Computed values

tetragonal P42/nmc phase of HfO₂ with Y (6.25% of cation sites) and Ti (3.12% of cation sites), charge-balanced by vacancies on 1.56% of the O sublattice, zero stress, one Hf₂₉Y₂TiO₆₃ special quasirandom structure (SQS) by r2SCAN+rVV10 → cell volume normalized per cation site 33.08 Å3
wurtzite GaN co-doped with Zn on 2.08% of cation sites and O on 2.08% of anion sites, unstressed, one Ga₄₇ZnN₄₇O SQS, +P to −P along the lowest unconstrained path located, 48 f.u. switched by r2SCAN+rVV10 → average volume per cation in the transition-state structure 23.23 Å3, ratio of lattice constants c/a at the transition state 1.649, computed band gap Eg (at the transition state) 2.09 eV
tetragonal P42/nmc phase of HfO₂ with 6.25% of its cations replaced by Al, one adjacent cation plane after another along the c axis of the polar phase, and 1.56% of its O atoms removed for charge neutrality, fully relaxed Hf₃₀Al₂O₆₃ supercell by r2SCAN+rVV10 (remark: the tetragonal cell is distorted, and is tetragonal only on average) → cell volume normalized per cation site 32.89 Å3
wurtzite GaN with Lu on 16.7% of the cation sites, (0001) film at -1% biaxial strain, one quasi-random Ga40Lu8N48 cell, uniform polarization reversal through the layered hexagonal structure by r2SCAN+rVV10 → average volume per cation in the transition-state structure 23.52 Å3, ratio of lattice constants c/a at the transition state 1.608, computed band gap Eg (at the transition state) 2.22 eV
polar orthorhombic (Pca21) Hf0.5Zr0.5O2 with Si on 3.12% of the cation sites and uncompensated vacancies on 1.56% of the O sites, stress-free, one quasi-random Zr16Hf15SiO63 cell, uniform polarization reversal through the tetragonal structure by r2SCAN+rVV10 → average volume per cation in the transition-state structure 33.64 Å3, computed band gap Eg (at the transition state) 2.94 eV
wurtzite GaN alloyed with Zn and Si at 25% and 25% of the cation sites, respectively, unstressed, one Ga₂₄Zn₁₂Si₁₂N₄₈ SQS, +P to −P along the lowest unconstrained path located, 48 f.u. switched by r2SCAN+rVV10 → average volume per cation in the transition-state structure 22.15 Å3, ratio of lattice constants c/a at the transition state 1.648, computed band gap Eg (at the transition state) 1.66 eV
polar orthorhombic (Pca21) Hf0.5Zr0.5O2 with Sn on 6.25% of the cation sites, (001) film at 0% biaxial strain, one quasi-random Hf15Zr15Sn2O64 cell by r2SCAN+rVV10 → cell volume normalized per cation site 33.51 Å3, mean anion polar displacement (fluorite reference) 0.281 Å, σin-plane, mean (+ tensile, − compressive) 0.0 GPa
polar orthorhombic (Pca21) ZrO₂ with 12.5% Ge on the cation sites, the dopants filling adjacent cation planes in turn, normal to the a axis, zero stress, Zr₂₈Ge₄O₆₄ supercell, homogeneous switching via Pbcm with O atoms crossing the cation planes by r2SCAN+rVV10 → average volume per cation in the transition-state structure 32.30 Å3, computed band gap Eg (at the transition state) 3.56 eV